Simulation summary

## interstitial H in amorphous In-Sn-Zn-O with an In:Sn:Zn atomic ratio of 3:1:2
HSE06 (relaxed in HSE06) results
remark: a learned potential made the glass; probably too shallow; leaves out levels buried in the valence band
σ of the occupied KS level of H over sites, charge -1: 0.15 eV